We ran rev-vdW-DF2 + harmonic transition-state theory on hydrogen diffusion from below toward the Rh(111) surface (the most weakly bound atom of an adsorbed layer of 10.6 H atoms/nm² (6 per cell), with the others left on the surface, from its most stable site up to 2.15 Å deep to that on the surface, no tunneling) (remark: not checked against measurements) and found that its log₁₀(k/s⁻¹) at 200 °C is 10.8, its log₁₀(k/s⁻¹) at 300 °C is 11.2 and its log₁₀(k/s⁻¹) at 400 °C is 11.4.
We ran ωB97X-D3(BJ) on gaseous SnMeF3⁻ (doublet, anion of: trifluoro(methyl)tin) and found that its distance between Sn and C is 2.159 Å, its center-to-ligand d_min(Sn–F) is 1.969 Å, its largest Sn–F separation between centre and ligand is 2.053 Å, its θ_min(C–Sn–F) is 96 degrees, its widest C–Sn–F angle is 101 degrees and its minimum F-Sn-F angle is 93 degrees.
When gaseous YCl2(SH) (name: dichloro(sulfanyl)yttrium) is calculated with ωB97M-V//ωB97X-D3(BJ) (remark: not checked against measurements), the IP_vert is 10.05 eV, the adiabatic ionization energy (AIE) is 9.38 eV, the EA_vert is 1.21 eV, the adiabatic electron affinity (EA_a) is 1.35 eV and the vertical photodetachment energy of the anion is 1.49 eV.
We ran PBEsol on InPd5Se (P4/mmm) (r2SCAN-optimized geometry) and found that its (ρ₀λ)_a, constant mean free path is 18.4 ×10⁻¹⁶ Ω m², its c-axis ρ₀λ figure of merit in the constant-mean-free-path approximation is 17.2 ×10⁻¹⁶ Ω m² and its ρ×λ figure of merit (constant mean free path, from the isotropic average of the conductivity tensor) is 18.0 ×10⁻¹⁶ Ω m².
When Nb substituting for Ti at the head-to-tail 90° (101) domain wall in tetragonal PbTiO3 (defect of charge +1 located at (0.5, 0.5, 0.5) in the paraelectric parent cell, one per 89 Å² of wall area) is calculated with LDA on r2SCAN+rVV10 geometries (remark: not checked against measurements; the periodic cell distorts the wall's potential step; uncorrected for its images' field, which can attract the wall), the Eb to the domain wall (positive if attractive) is 0.060 eV and the energy difference between the two domains (absolute value) is 0.004 eV.
We ran LDA on r2SCAN+rVV10 geometries on a ferroelectric o-phase (Pca21) Hf0.5Zr0.5O2 (001) layer between two grounded Ti-terminated TiN (111) contacts (8 cation planes thick, ordered alloy, rock-salt TiN strained to fit the film, abrupt single-domain model, polarization counted from cubic fluorite, with Ti in place of all the outermost cations at its top interface) (remark: not checked against measurements) and found that its energy per unit area for upward polarization relative to downward is -0.21 J/m².
We ran optB88-vdW//rev-vdW-DF2 on the reaction 3 Mo(C6H6)2(g) + 6 SiH2I2(g) → Mo3Si(s) + 6 C6H6(g) + SiI4(g) + 4 SiI2(g) + 6 H2(g) (remark: this method missed its lab check, putting depositions too far uphill) and found that its reaction energy from total electronic energies is -1.02 eV, its Gibbs free energy of reaction at 200 °C and 1 bar partial pressure of each gas is -6.54 eV, its Gibbs free energy of reaction at 300 °C and 1 bar partial pressure of each gas is -7.62 eV and its Gibbs free energy of reaction at 400 °C and 1 bar partial pressure of each gas is -8.71 eV.
When dissociative ionization of gaseous CH3Cl into CH2Cl + H⁺ + 2 e⁻ by electron impact is calculated with CCSD(T)//ωB97X-D3(BJ), the thermochemical threshold Eth(0 K) is 17.81 eV.